Calculations on the (110) face of Bi1 Li1 Pd2 (space group P4/mmm) (9.7 Å thin film) with GGA-PBEsol yield a specific surface energy of 0.5 J m-2.
Calculations on the (110) surface of Mg2CdZnO4 (space group P4mm) (8.8 Å film) with GGA-PBE (remark: doubtful: it includes the strain energy of another functional's geometry) yield a specific surface energy of 0.6 J m-2.
With GGA-PBEsol, we obtain for the (010) face of ordered NbAs0.5P0.5 (space group Pc) (4.8 Å thin film) a specific surface energy of 2.0 J m-2.
With GGA-PBEsol, we obtain for the (100) surface of Ni2Ag3 (space group C2/m) (3.8 Å film) a specific surface energy of 1.5 J m-2.
With PBE+D3(BJ), we obtain for the (0001) face of Na3As-type Na3Sb (14.3 Å thin film) (remark: doubtful: it includes the strain energy of another functional's geometry) a specific surface energy of 0.4 J m-2.
With GGA-PBEsol, we obtain for the (11-20) face of hexagonal ZnS (3.8 Å thin film) (remark: doubtful: it includes the strain energy of another functional's geometry) a specific surface energy of 0.4 J m-2.
Calculations on the (001) face of B20 NiSi (space group P2_13) (8.9 Å thin film) with r²SCAN (remark: doubtful: it includes the strain energy of another functional's geometry) yield a specific surface energy of 0.9 J m-2.
Calculations on the (100) surface of ZrO2 (space group Pca21) (8.0 Å film) with GGA-PBEsol (remark: doubtful: it includes the strain energy of another functional's geometry) yield a specific surface energy of 1.4 J m-2. Experimentally, ZrO2 (monoclinic, P21/c) has a mean surface energy of 1.9 J/m² (surface enthalpy, derived from calorimetric data).
With MACE-MPA-0 (machine-learned potential), we obtain for the (10-10) face of dhcp Ag (9.9 Å thin film) a specific surface energy of 0.7 J m-2. Experiment gives Ag (Fm-3m) a mean surface energy of 1.14 J/m² (crystal-vapour).
With GGA-PBEsol, we obtain for the (010) face of Co1 Rh1 (space group Amm2) (5.5 Å thin film) a specific surface energy of 2.8 J m-2.
With LDA, we obtain for the (11-20) face of hexagonal CdTe (6.9 Å thin film) (remark: doubtful: it includes the strain energy of another functional's geometry) a specific surface energy of 0.3 J m-2.
With GGA-PBE, we obtain for the (110) face of Cd1 Cu2 (space group I4/mmm) (4.4 Å thin film) a specific surface energy of 0.9 J m-2.
Calculations on the (100) face of Re1 Si4 V1 (space group C2/m) (7.7 Å thin film) with GGA-PBEsol yield a specific surface energy of 2.6 J m-2.
Calculations on the (11-20) face of As4 Ga3 In2 Sb1 (space group R3m) (6.3 Å thin film) with GGA-PBEsol yield a specific surface energy of 0.6 J m-2.
With EAM (force field), we obtain for the (010) face of Ni1 Ti1 (space group P2_1/m) (6.0 Å thin film) a specific surface energy of 1.6 J m-2.
Calculations on the (100) face of Pd4 S1 (space group P-42_1c) (10.1 Å thin film) with GGA-PBE yield a specific surface energy of 1.4 J m-2.
Calculations on the (100) face of Sn (space group Imma) (11.5 Å thin film) with GGA-PBE yield a specific surface energy of 0.3 J m-2. Measurements on Sn (phase not stated) find a mean surface energy of 0.685 J/m² (at high temperature, zero creep).
Calculations on the (001) surface of rock-salt SrO (space group Fm-3m) (7.8 Å film) with LAK (remark: doubtful: it includes the strain energy of another functional's geometry) yield a specific surface energy of 0.7 J m-2.
Calculations on the (010) surface of PdAuSn8 (space group C222) (11.5 Å film) with GGA-PBEsol yield a specific surface energy of 0.5 J m-2.
Calculations on the (110) face of rutile SnO2 (space group P4_2/mnm) (10.2 Å thin film) with rigid-ion Morse (force field) yield a specific surface energy of 1.9 J m-2.
Calculations on the (010) face of Ge1 Mo1 Si1 (space group P2_1/m) (6.8 Å thin film) with GGA-PBEsol (remark: doubtful: it includes the strain energy of another functional's geometry) yield a specific surface energy of 2.2 J m-2.
Calculations on the (100) face of Bi2 In5 P3 (space group I-4m2) (8.8 Å thin film) with MACE-MPA-0 (machine-learned potential) yield a specific surface energy of 0.3 J m-2.
With WC, we obtain for the (001) face of rock-salt KF (5.4 Å thin film) (remark: doubtful: it includes the strain energy of another functional's geometry) a specific surface energy of 0.2 J m-2.
With GGA-PBEsol, we obtain for the (100) face of Ca1 Mn1 Zn2 (space group P4/nmm) (8.1 Å thin film) a specific surface energy of 0.3 J m-2.